| Formula | Symmetry | System | Functional | Remark | Result |
|---|---|---|---|---|---|
| Ti3Zn2Sn | P4/mmm | on the lattice of Ti3Zn2Ga | HSEsol | - | N(E) within ~0.2 eV of E_F 0.553 states/eV per atom |
| AuLuNi4 | No. 216 | - | DFT (r2SCAN) | - | N(E) within ~0.2 eV of E_F 0.923 states/eV per atom |
| LuCuSi | P63mc | - | WC | - | N(E) within ~0.2 eV of E_F 0.178 states/eV per atom |
| Mg2AuGa3 | Pmm2 | - | hybrid DFT (HSE06) | doubtful: the k-mesh, or the interpolation on it, may be too coarse | N(E) within ~0.2 eV of E_F 0.222 states/eV per atom |
| CuNi7 | No. 225 | on the lattice of Pd7Cu | DFT-PBEsol | doubtful | N(E) within ~0.2 eV of E_F 1.986 states/eV per atom |
| RuCu4Al5 | P4/m | - | DFT-PBEsol | - | N(E) within ~0.2 eV of E_F 0.215 states/eV per atom; modulus of rigidity (Hill average) 75.41 GPa; aggregate Young's modulus Y (VRH) 193.7 GPa; elastic stiffness constant C11 251.7 GPa; elastic stiffness constant C12 77.54 GPa; elastic stiffness constant C13 118.3 GPa |
| AlAu | No. 187 | - | DFT (r2SCAN) | - | N(E) within ~0.2 eV of E_F 0.281 states/eV per atom; ⟨v_F⟩ 11.70 10⁵ m/s |
| La5P4Sb | No. 71 | - | DFT (LDA) | - | N(E) within ~0.2 eV of E_F 0.147 states/eV per atom |
| gallium phosphide | No. 187 | - | DFT (LDA) | - | N(E) within ~0.2 eV of E_F 0.399 states/eV per atom; ⟨v_F⟩ 10.71 10⁵ m/s; energy difference ΔE with respect to the zincblende phase 453.0 meV/atom |
| AgNi4W | No. 216 | - | hybrid DFT (HSE06) | - | N(E) within ~0.2 eV of E_F 0.700 states/eV per atom |
| FeIr7 | No. 225 | - | AM05 | not the ground state; doubtful | N(E) within ~0.2 eV of E_F 1.077 states/eV per atom |
| AlNbTaTi | No. 216 | - | DFT-PBEsol | - | N(E) within ~0.2 eV of E_F 0.873 states/eV per atom; ⟨v_F⟩ 3.007 10⁵ m/s; modulus of rigidity (Hill average) 48.70 GPa; aggregate Young's modulus Y (VRH) 132.8 GPa; elastic stiffness constant C11 202.0 GPa; elastic stiffness constant C12 142.3 GPa |